First-principles data

formula; case; method; remark; vertical transition level relative to the a-Al₂O₃ valence band maximum, q = -1 → -2 [eV]; lattice relaxation energy following the vertical -1 → -2 transition [eV]; configuration coordinate displacement ΔQ for the -1/-2 transition [amu^½ Å]
interstitial O near the interface of amorphous Al2O3 on amorphous SiO2; 3.4 Å into the amorphous Al2O3 from interface 1, bonded to 1 O + 1 Si at charge +1, bonded to 2 Si at charge -2; HSE06; "one site in one model; a metastable level; includes a wider rearrangement of the stack; the defect moves or rebonds away from this site; not converged with the cell's size; an unsure charge correction; its depth differs with its charge; this method missed its lab check; includes rebonding"; 5.07; 4.91; 24.4